Simulation summary

| crystal | space group | experimental value | theory | result |
|---|---|---|---|---|
| TaZrCrMo3 | R3m | - | DFT (r2SCAN) | ρ 10.10 g/cc; average nearest-neighbour interatomic distance 2.731 angstrom; cell length a 5.266 angstrom; c-axis lattice parameter 12.57 angstrom; mean distance between the tantalum site and the 16 closest atoms 3.095 angstrom |
| hexagonal Rh$_{3}$Al | P6$_{3}$/mmc | Rh3Al (phase not stated): density 10.089 g/cm³ (X-ray) | DFT (r2SCAN) | ρ 10.19 g/cc; average nearest-neighbour interatomic distance 2.665 angstrom; cell length a 5.399 angstrom; c-axis lattice parameter 4.332 angstrom; mean distance between the aluminum site and the 12 closest atoms 2.682 angstrom |